First-principles data

Crystal, Space group, System, Functional, Result
AgCNS, Pnnm, "+1.5% biaxial strain in the (001) plane, other dimensions held", DD-RSH-CAM, calculated smallest direct gap 4.972 eV
MgCdZnTeSe2, C2, -, PBEsol, hole mass (harmonic mean over directions) 0.271 m_e; shear modulus (Hill average) 17.01 GPa; Young's modulus (Hill average) 45.78 GPa; highest zone-centre vibration of the computed cell 296.3 cm⁻¹; energy of mixing from MgCdZnSe3 and MgCdZnTe3 in the Imm2 structure 6.192 meV/atom; Poisson's ratio (Hill average) 0.346